First-principles data

crystal  system  method  remark  energy of adsorption, negative when adsorption is favorable [eV]  energy of adsorption from half an isolated N₂ molecule [eV]
atomic N adsorbed on α-cristobalite SiO2(101) with 4.9 F per nm²  coverage 0.61 per nm²  rev-vdW-DF2//r²SCAN+rVV10  not checked against measurements; at best metastable, as a reacted form is lower in r2SCAN+rVV10; a bond of the surface opens  -0.56  4.59